crystal & space group & system & method & unit-cell parameter a [angstrom] & cell length c [angstrom] & ⟨d_NN⟩ (dopant site, 14-fold coordination) [angstrom] & ΔV_atom/V_atom [%] \\
\hline
trigonal Ti₂NbAl₃ & P3̄m1 & tantalum substitutional on niobium (TaNb), 1 in every 6 substituted & r²SCAN & 4.531 & 5.503 & 2.909 & -0.013 \\